Calculated properties

Co2CuIn [P3m1], on the lattice of Co2CuAl / LAK (remark: doubtful) / spin polarisation near the Fermi level: -30.94 %